Simulation summary

Formula	Case	Method	Remark	Migration barrier of the Si vacancy [eV]
Si self-diffusion in bulk diamond-cubic Si	charge state 0	HSE06	not checked against measurements; not relaxed in its magnetic state	0.38